According to ωB97M(2)//PBE0-D3(BJ), the gas-phase reaction cyclo[CH2CH2CH2CH2CH2CH2] → cyclo[CH2CH2CH2CH2CHCH] + H2 (remark: not checked against measurements) has a molar enthalpy of reaction at 298 K of 124.4 kJ/mol.
At the PBE0-D3(BJ) level, the gas-phase reaction RhCp(chd) + NH3 → Rh(NH2)(chd) + CpH (chd: 1,3-cyclohexadiene) (remark: not checked against measurements) shows a reaction enthalpy change, ΔH_rxn (298 K) of 198.4 kJ/mol and a molar reaction entropy Δ_rS_m at 298 K and 1 bar of 37 J/(mol K).
At the CCSD(T)//ωB97X-D3(BJ) level, the gas-phase abstraction SiHCl3 + CF3 → SiCl3 + CHF3 shows an enthalpy change from reactants to products at 298 K of -58.1 kJ/mol.
At the ωB97M-V//PBE0-D3(BJ) level, the gas-phase reaction CH3CH(CH3)NCHCHO → CH3C(CH3)NCHCHO + H (remark: not checked against measurements) shows a molar enthalpy of reaction at 298 K of 320.4 kJ/mol.
According to r²SCAN-D4//ωB97X-D3(BJ), the gas-phase ligand-exchange reaction PtCl₂(CO)₂ + Zn(C₂H₅)₂ → Pt(C₂H₅)Cl(CO)₂ + Zn(C₂H₅)Cl (remark: not checked against measurements) has an enthalpy change from reactants to products at 298 K of -107.3 kJ/mol.
At the ωB97M(2)//PBE0-D3(BJ) level, the gas-phase reaction Mo(O)HF2 → MoOF + HF (remark: not checked against measurements) shows a reaction enthalpy change, ΔH_rxn (298 K) of 228.1 kJ/mol.
According to r²SCAN+rVV10//PBE0-D3(BJ), the gas-phase reaction Al(Me-amd)(C2H5)2 → Al(Me-amd)(C2H5)(CH2) + CH3 (Me-amd: N,N'-dimethylacetamidinate) (remark: not checked against measurements) has a molar enthalpy of reaction at 298 K of 316.8 kJ/mol.
According to ωB97M(2)//PBE0-D3(BJ), the gas-phase reaction Hf(NMe2)4 + H2S → Hf(NMe2)3(SH) + HNMe2 (remark: not checked against measurements) has a reaction enthalpy change, ΔH_rxn (298 K) of -41.3 kJ/mol.
According to rev-vdW-DF2//PBE0-D3(BJ), the gas-phase reaction Sc(Me-amd)3 → Sc(CH3NC(CH2)NCH3)(Me-amd) + HMe-amd (HMe-amd: N,N'-dimethylacetamidine, Me-amd: N,N'-dimethylacetamidinate) (remark: not checked against measurements) has a molar enthalpy of reaction at 298 K of 248.5 kJ/mol.
According to r²SCAN-D4//PBE0-D3(BJ), the gas-phase reaction GaCl2(NHMe) → GaHCl2 + HN=CH2 (remark: not checked against measurements) has a reaction enthalpy change, ΔH_rxn (298 K) of 147.8 kJ/mol.
According to CCSD(T)//PBE0-D3(BJ), the gas-phase reaction SbH2(OiPr) → SbH3 + Me2CO (remark: not checked against measurements) has a reaction enthalpy change, ΔH_rxn (298 K) of 50.3 kJ/mol.
At the CCSD(T)//ωB97X-D3(BJ) level, the insertion reaction MoO₂Br₂ + SiH₂ → MoO₂(SiH₂Br)Br in the gas phase (remark: the same calculation in ωB97M-V missed its lab check on transition metals' reaction enthalpies; a species has a lower, rearranged form) shows an enthalpy change from reactants to products at 298 K of -192.2 kJ/mol.
At the PBE0-D3(BJ)//ωB97X-D3(BJ) level, MoO₂Br₂ + CH₃OH → MoO₂(CH₃O)Br + HBr (gas-phase protonolysis) (remark: the same calculation in ωB97M-V missed its lab check on transition metals' reaction enthalpies) shows an enthalpy change from reactants to products at 298 K of 12.5 kJ/mol.
At the PW6B95-D3(BJ)//ωB97X-D3(BJ) level, the gas-phase ligand exchange Ni(CH2CHCH2)Cp + SiH3N(CH3)2 → Ni(N(CH3)2)Cp + SiH3CH2CHCH2 (remark: not checked against measurements) shows an enthalpy change from reactants to products at 298 K of 84.7 kJ/mol.
At the r²SCAN-D4//ωB97X-D3(BJ) level, the vapor-phase abstraction reaction of SiF₄ with hydrogen atoms producing SiF₃ and HF shows an enthalpy change from reactants to products at 298 K of 112.9 kJ/mol.
According to ωB97M(2)//PBE0-D3(BJ), the gas-phase reaction Zr(NMe2)3(NEt2) → Zr(NHEt)(NMe2)3 + C2H4 (remark: not checked against measurements) has a reaction enthalpy change, ΔH_rxn (298 K) of 85.8 kJ/mol.
According to PBE0-D3(BJ), the gas-phase reaction SiH3(NHtBu) → SiH3(NH2) + Me2C=CH2 (remark: not checked against measurements) has a reaction enthalpy change, ΔH_rxn (298 K) of 69.2 kJ/mol and a molar reaction entropy Δ_rS_m at 298 K and 1 bar of 175 J/(mol K).
According to CCSD(T)//ωB97X-D3(BJ), the gas-phase ligand-exchange reaction RhCl(PF₃)₂ + Al(CH₃)₃ → Rh(CH₃)(PF₃)₂ + Al(CH₃)₂Cl (remark: not checked against measurements) has an enthalpy change from reactants to products at 298 K of -40.6 kJ/mol.
According to PBE0-D3(BJ), the gas-phase reaction Ta(NtBu)(NEt2)3 + H2 → Ta(NtBu)H(NEt2)2 + HNEt2 (remark: not checked against measurements) has a reaction enthalpy change, ΔH_rxn (298 K) of 76.4 kJ/mol and a molar reaction entropy Δ_rS_m at 298 K and 1 bar of 68 J/(mol K).
At the optB88-vdW//PBE0-D3(BJ) level, the gas-phase reaction CHICO → CHCO + I shows a molar enthalpy of reaction at 298 K of 220.3 kJ/mol.
According to r²SCAN-D4//PBE0-D3(BJ), the gas-phase reaction SiH3Cl + H2O → SiH2Cl(OH) + H2 has a reaction enthalpy change, ΔH_rxn (298 K) of -94.7 kJ/mol.
At the RPBE//PBE0-D3(BJ) level, the gas-phase reaction Ta(CH3)3Cl2 → Ta(CH2)(CH3)Cl2 + CH4 (remark: not checked against measurements) shows a molar enthalpy of reaction at 298 K of 25.6 kJ/mol.
At the RPBE//PBE0-D3(BJ) level, the gas-phase reaction Si(CH3)3(OCH(CH2N(CH3)2)(CH3)) → Si(CH3)3(OC(CH2)(CH3)) + HN(CH3)2 (remark: not checked against measurements) shows a molar enthalpy of reaction at 298 K of 3.5 kJ/mol.
At the PBE0-D3(BJ) level, the gas-phase reaction GeH3(NEtMe) → GeH4 + MeN=CHMe (remark: not checked against measurements) shows a reaction enthalpy change, ΔH_rxn (298 K) of 72.5 kJ/mol and a molar reaction entropy Δ_rS_m at 298 K and 1 bar of 140 J/(mol K).
According to PW6B95-D3(BJ)//ωB97X-D3(BJ), the gas-phase oxidative addition Rh(C2H4)Cp + CH3OH → RhH(C2H4)(CH3O)Cp (remark: the same calculation in ωB97M-V missed its lab check on transition metals' reaction enthalpies) has an enthalpy change from reactants to products at 298 K of -21.7 kJ/mol.
According to ωB97M(2)//PBE0-D3(BJ), the gas-phase reaction HfCl3(NHiPr) → HfHCl3 + HN=CMe2 (remark: not checked against measurements) has a reaction enthalpy change, ΔH_rxn (298 K) of 217.6 kJ/mol.
At the ωB97M-V//PBE0-D3(BJ) level, the gas-phase reaction Te(NEtMe)2 + NH3 → Te(NH2)(NEtMe) + HNEtMe (remark: not checked against measurements) shows a reaction enthalpy change, ΔH_rxn (298 K) of 7.9 kJ/mol, a free energy change ΔG for the reaction at 298 K, 1 bar of -4 kJ/mol, a free energy change ΔG for the reaction at 500 K, 1 bar of -14 kJ/mol and a free energy change ΔG for the reaction at 700 K, 1 bar of -24 kJ/mol.
According to RPBE//PBE0-D3(BJ), the gas-phase reaction NbBr5 → NbBr4 + Br (remark: not checked against measurements) has a molar enthalpy of reaction at 298 K of 203.0 kJ/mol.
At the ωB97M(2)//PBE0-D3(BJ) level, the gas-phase reaction SnCl2 + H2O → SnCl(OH) + HCl (remark: not checked against measurements) shows a reaction enthalpy change, ΔH_rxn (298 K) of 47.7 kJ/mol.
According to ωB97M(2)//PBE0-D3(BJ), the gas-phase reaction Nb(OtBu)5 → Nb(OH)(OtBu)4 + Me2C=CH2 (remark: not checked against measurements) has a reaction enthalpy change, ΔH_rxn (298 K) of 62.7 kJ/mol.
According to ωB97M-V//PBE0-D3(BJ), the gas-phase reaction Cu(P(CH3)3)(acac) → Cu(P(CH3)3) + acac (acac: acetylacetonate) (remark: not checked against measurements) has a molar enthalpy of reaction at 298 K of 421.3 kJ/mol.
At the r²SCAN+rVV10//PBE0-D3(BJ) level, the gas-phase reaction SiBrI3 → SiI3 + Br (remark: not checked against measurements) shows a molar enthalpy of reaction at 298 K of 335.3 kJ/mol.